Simulation summary

At the r2SCAN level, the F atom at the [1-210]-axis symmetric tilt grain boundary on the (10-12) plane of hcp Ru (one solute atom per 0.69 nm²) (remark: not checked against measurements) shows a free-surface segregation energy from a substitutional site in bulk Ru (negative if bound) (solute at its most stable site on either fracture surface) of -5.54 eV.